Compound & Symmetry & Case & Functional & Remark & Average electron effective mass [mₑ] \\
\hline
GeSi$_{2}$O$_{6}$ & C222 & +0.5% uniaxial strain parallel to [001] & DFT (LDA) & - & 0.54 \\
barium zirconium oxide & Cmcm & at the lattice parameters of SrZrO$_{3}$ & DFT (PBEsol) & - & 0.53 \\
ZrHfCa$_{2}$O$_{6}$ & P4/mmm & - & DFT (LDA) & - & 0.49 \\
MgCd2HgTe4 & Pm & - & DFT (LDA) & - & 0.05 \\
W4Se7Te & Cm & -0.8% uniaxial strain along [010] & PBE+D3(BJ) & doubtful & 0.44 \\
BiSn$_{2}$ScO$_{6}$ & Imm2 & -3% (001) biaxial strain & DFT (PBE) & - & 0.63 \\
Hf$_{2}$LaNaO$_{6}$ & Pmm2 & - & DFT (PBEsol) & - & 0.72 \\
SnHfSi2O8 & Pm & - & DFT (PBEsol) & - & 0.47 \\